MgH2 in Imma, started as Imma | DFT (PBEsol) | energy difference ΔE vs. the rutile-type polymorph 129.2 meV/atom
Rb4GaTaF12 in P-3m1 | PET-MAD-S 1.6 (machine-learned potential) | Voigt–Reuss–Hill shear modulus 12.51 GPa | Hill-averaged Young's modulus 31.23 GPa | second-order elastic constant C11 50.99 GPa | second-order elastic constant C12 18.02 GPa | second-order elastic constant C13 10.62 GPa | second-order elastic constant C33 23.02 GPa
BiInTa2Se8 in P2 | MACE-MPA-0+D3(BJ) (machine-learned potential) | lowest ω_opt(Γ) (< 0 if imaginary) -26.36 cm⁻¹
Sr2HfSnO6 in I4/m | LDA+U (remark: doubtful) | reciprocal of the direction-averaged inverse hole effective mass 2.463 m_0
Ni3Cu3Sn2 in Pm | DFT (PBE) | average volume per atom 13.7 Å^3/atom
TaHfCN in R3m | DFT (LDA) | ΔEf -1.37 eV/atom
Ag2Pb3 in P-3m1 | DFT (PBE) | N(E) within ~0.2 eV of EF 0.493 states/eV per atom
ScInAl2N4 in I-4 | GW (G0W0@PBE) | calculated minimum direct band gap 3.844 eV
AuCu3Sn4 in P2/m | DFT (PBE) | calculated band gap 0.00 eV
Au2SnBi in P-6m2 | revPBE (remark: doubtful) | average vF 8.271 10⁵ m/s
Sn5Ge3O8 in Imm2 | r²SCAN+rVV10 | d_max from Ge to its first coordination shell 2.060 Å
Pb2ZrSnO6 in Pmm2 | DFT (PBE) | me* 0.34 m_0